Simulation summary

Compound, System, Theory, Remark, Result
"bare tetragonal SrTiO3(001), SrO-ended", "recoil ejection of O from the surface, kick along the outward normal to the O atom, which has 1 O-Ti and 4 O-Sr bonds to the surface and is outermost, 1.21 nm² cell at 0 K, one trajectory after a recoil of 10.05 eV", r2SCAN molecular dynamics, the fragment may still share charge with the slab where its flight was stopped, instantaneous E_k of O in the surface-normal direction at 45.57 fs 2.62 eV; instantaneous E_k of O in the surface-normal direction at 53.79 fs 2.29 eV
"(110) surface of aluminum, initially bare, with 4.4 oxygen atoms added per square nanometer", "recoil ejection of O from the surface, outermost surface O, 2-fold coordinated to Al, one run after a 10.63 eV kick straight out along the normal, lateral cell area 0.90 nm², 0 K", r2SCAN molecular dynamics, -, instantaneous E_k of O in the surface-normal direction at 62.41 fs 0.84 eV; instantaneous E_k of O in the surface-normal direction at 79.08 fs 0.58 eV; instantaneous E_k of O in the surface-normal direction at 100.08 fs 0.39 eV